Simulation summary

compound  system  theory  remark  Mo 3d5/2 XPS peak position on a Fermi-referenced binding-energy scale calibrated with one measured line [eV]  Mo 3d5/2 binding energy shift relative to the substrate peak [eV]
(110) surface of molybdenum with a 2×1 superstructure of oxygen in threefold hollows at half-monolayer coverage  surface Mo atom (bonded to O and 10 Mo, and to O of the adsorbate; 1.2 Å below the adsorbate-free surface's top heavy atom; one of 2 alike) beside reacted hexafluoroacetylacetone (enol) (split into C5HF6O2 (on Mo) and H (on O)), at a coverage of 0.89/nm²  RPBE ΔSCF on r2SCAN+rVV10 geometries  its lab check passed, but had no case like this; other products may be lower  228.09  0.19